DFT results

r2SCAN meta-GGA gives rhombohedral lithium tantalate (R3c) (LiNbO3-type structure, in biaxial tension in (0001), equal strains in the plane, free along its normal) (remark: the structure may change to another form before the highest stress; past the first instability in r2SCAN) an in-plane normal stress along [2-1-10] at maximum stress (tension positive) of 26.8 GPa, a normal stress σ acting in the plane at 90° to [2-1-10], at the highest point of the stress-strain curve (σ > 0 in tension) of 26.8 GPa, a minimum Li–O distance at maximum stress among atoms that are neighbors in the unstrained crystal of 2.41 Å, a largest separation of initially neighbouring lithium and oxygen atoms at the highest stress reached of 3.19 Å, a minimum Ta–O distance at maximum stress among atoms that are neighbors in the unstrained crystal of 1.9 Å and a largest separation of initially neighbouring tantalum and oxygen atoms at the highest stress reached of 2.33 Å.
PBE0-D3(BJ)//ωB97X-D3(BJ) gives the gas-phase protolysis SiBr4 + H2O2 → SiBr3OOH + HBr (remark: the same calculation in ωB97M-V missed its lab check on activation energies) an activation enthalpy ΔH‡ at 298 K for the singlet pathway from isolated reactants of 82.1 kJ/mol.
r²SCAN with HSE06 band edges gives substitutional Rh on the Mg site (Rh_Mg) in sellaite (magnesium fluoride) (in the growth that favours it most, with chemical potentials relative to the elements of 0 eV for Rh and -6.68 eV for Mg) (remark: an unsure finite-size correction; not checked against measurements) a defect formation energy at the valence band maximum (q = +2) of -4.53 eV and a defect formation energy at the valence band maximum (q = -3) of 27.68 eV.
r²SCAN+rVV10 predicts that (Y,Nb)-codoped HfO₂ in the non-polar Pbcn phase, with Y on 6.25% and Nb on 6.25% of cation sites (clamped to the polar phase's (001) plane at 0% biaxial strain, in its own lowest orientation, one quasi-random Hf28Y2Nb2O64 cell) (remark: not checked against measurements) has a computed energy gap (counting any defect levels) of 3.96 eV.
rev-vdW-DF2 predicts that gaseous AlC9H23N2O, the monomer of Al2(C7H17N2O)2(Me)4 (C7H17N2O has SMILES CN(C)CC([O-])CN(C)C) (from the crystal with space group P-1, 1 formula unit per primitive cell, hypothetical packing copied from the In analogue, an ordered model of a disordered crystal) has a lowest harmonic frequency of 26 cm-1.
r²SCAN on r²SCAN+rVV10 geometries predicts that a surface F atom (bonded to Si, and to Zr of the adsorbate; 0.1 Å above the adsorbate-free surface's top heavy atom) beside intact adsorbed Zr(NMe2)4 on fluorine-passivated Si(100)-2×1 surface with a single F on every dimer atom (coverage 0.85 per nm²) (remark: at best metastable, as a reacted form is lower) has a ground-state QTAIM charge of F of -0.86 e and a QTAIM charge of F in the presence of the core hole, including the hole's charge of -0.09 e.
r²SCAN on r²SCAN+rVV10 geometries predicts that an N atom (in a molecule with no bond to the surface; bonded to 2 C and Hf; accepting an H bond from O; one of 4 alike) of intact adsorbed Hf(NEtMe)4 on hydroxylated (0001) surface of α-Al₂O₃ with a bridging OH density of 15.3 nm⁻² (coverage 0.73 per nm²) has a ground-state QTAIM charge of N of -1.30 e, a QTAIM charge of N in the presence of the core hole, including the hole's charge of -1.20 e, an adsorbate's uptake of Bader electrons in response to core ionisation (overstates the charge transfer) of 0.07 and a spread of the N 1s initial-state shifts across like atoms (highest minus lowest) of 0.20 eV.
optB86b-vdW on r²SCAN geometries gives vacancy-mediated migration of La in cubic tantalum carbide (Fm-3m) (on Ta's site, paired with a vacancy of Ta, rich limits set by the pure elements or spontaneous vacancies, ignoring other compounds) (remark: the same calculation in r2SCAN missed its lab check; diffusion in real samples may be far faster) a Ta-rich activation energy for diffusion via equilibrium vacancies of 8.09 eV and a C-rich activation energy for diffusion via equilibrium vacancies of 7.49 eV.